First-principles data

1. Cu (111), bare, reaction RuO4 → RuO3* + O* at a full inhibitor layer of ethanethiol (bound by EtSH → C2H5S* + ½ H2; 6.1 per nm²), less one molecule per cell,, 1.48 nm² cell: optB88-vdW//r2SCAN+rVV10 (remark: not checked against measurements; from a constrained structure, not a true saddle) transition-state level, with the zero of energy at the separated reactants -1.61 eV, activation barrier relative to the adsorbed state 0.87 eV, transition-state destabilization by the inhibitor (positive if raised), inhibited minus uninhibited surface at their respective best sites 0.29 eV
2. SiO2 on Si(111) (model 2), Si dangling bond (backed by three Si, a centre of the Pb family) near the interface, 1.6 Å into the Si from interface 1: TASK (remark: one site in one model; the same calculation in HSE06 failed its lab check) U_eff (q = 0) 0.94 eV